Within DFT (r2SCAN), a Se$_\text{N}$ center (site 2 of 4) in orthorhombic indium gallium nitride In$_{5}$GaN$_{6}$ (space group Pmm2) (1 out of 12) is found to have a computed gap between the highest occupied and lowest unoccupied levels of 0.000 eV.
monoclinic yttrium lutetium oxide YLu$_{3}$O$_{6}$ (space group Cm) was studied in DFT (r2SCAN), where its relative permittivity ε$_{r}$ (electronic contribution, averaged over directions) equals 4.197 and its orientationally averaged refractive index in the long-wavelength limit equals 2.049.
Within r2SCAN+D3(BJ), As substituting for Se in ZrSnS2Se2 (space group P2/m) (1 in 8) is found to have a near-Fermi-level density of states (DOS, window half-width ≈ 0.4 eV) of 0.173 states/eV per atom.
orthorhombic hafnium zirconium nitride HfZr$_{2}$N$_{3}$ (space group Pmmn) was studied in DFT-PBE, where its unit cell dimension a equals 3.232 angstrom, its unit-cell parameter b equals 4.577 angstrom, its lattice parameter c equals 9.719 angstrom, its theoretical density equals 9.307 g/cm^3, its average nearest-neighbor distance equals 2.270 angstrom and its shortest interatomic contact equals 2.248 angstrom.
Within PET-OMAD-S (machine-learned potential), the (100) surface of MnP-type PdSi (space group Pnma) (11.1 Å film) is found to have a γ$_{surf}$ of 1.67 J m-2.
Within DFT (r2SCAN), the orthorhombic indium gallium aluminum phosphide InGaAlP$_{3}$ (010) surface (space group Imm2) (film thickness 9.9 Å) is found to have an ionization potential (IP) of 5.55 eV.
Ba3SrH6N2Se12 (space group P-6) was studied in DFT-PBE, where its formation enthalpy equals -0.48 eV per atom.
trigonal CSi$_{12}$Sn$_{3}$ (space group P3m1) was studied in DFT-PBE, where its volume per atom equals 21.2 Å³ per atom.
A (100)-oriented film of intermetallic CoPt$_{2}$Ni$_{3}$ (~13 Å thick, indexed on the ordered crystal's axes, outermost Pt replaced by Al) was studied in PBE+rVV10L, where its E$_{vac}$ − E$_{F}$ equals 4.80 eV.
A (010)-oriented film of cesium rubidium gold selenide CsRbAu$_{2}$Se$_{2}$ (~11 Å thick, indexed on the ordered crystal's axes, outermost Rb replaced by Na) was studied in DFT-PBE, where its average nearest-neighbor distance equals 2.758 angstrom, its z$_{max}$ − z$_{min}$ of the atomic positions equals 7.350 angstrom and its d$_{NN}$ between a substituted site and the rest of the film equals 2.834 angstrom.
Within DFT (r2SCAN), a neutral H interstitial in ScAl3C3 (space group P63/mmc) (56-atom cell, from the pure elements) is found to have a ΔE$_{f}$ of 0.75 eV.
Within DFT-PBEsol, a neutral V$_\text{In}$ center (site 2 of 5) in trigonal indium aluminum nitride In$_{5}$AlN$_{6}$ (space group P3m1) (36-atom supercell, referenced to the pure elements) (remark: doubtful) is found to have a ΔE$_{f}$ of 6.57 eV.
Within HSE06@PBE, the hexagonal C$_{2}$HfSi (11$\bar{2}$0) surface (space group P6$_{3}$mc) (film thickness 8.4 Å) is found to have a computed band gap E$_{g}$ of 1.26 eV.
A neutral V$_\text{Hf}$ center in rhombohedral intermetallic HfZr (space group R$\bar{3}$m) (32-atom host supercell) was studied in DFT-PBE, where its near-Fermi-level density of states (DOS, window half-width ≈ 0.4 eV) equals 1.364 states/eV per atom.
the rhombohedral tin hafnium germanide SnHfGe$_{2}$ (11$\bar{2}$0) surface (space group R3m) (film thickness 17.4 Å) was studied in DFT-PBE (remark: doubtful: the cells may differ in a second way, such as a distortion that only some of them made, so their differences needn't come from the stated change), where its near-Fermi-level density of states (DOS, window half-width ≈ 0.2 eV) equals 0.450 states/eV per atom.
Within DFT-PBEsol, cubic Mg$_{4}$O$_{8}$SiSn (space group F$\bar{4}$3m) is found to have a theoretical density of 4.222 g/cm^3, an average nearest-neighbor distance of 1.876 angstrom, a unit cell dimension a of 8.365 angstrom, an average distance from Si to its 4 nearest neighbors of 1.703 angstrom and an average distance from Sn to its 4 nearest neighbors of 1.939 angstrom.